Simulation summary

DFT (PBEsol) gives a free-standing 2D crystal of SnGe₅S₄Se₈ (remark: doubtful: the reference from which the result counts may be unsound) an energy of mixing from Sn3S2Se4 and Ge3S2Se4 as such sheets of 7.700 meV/atom.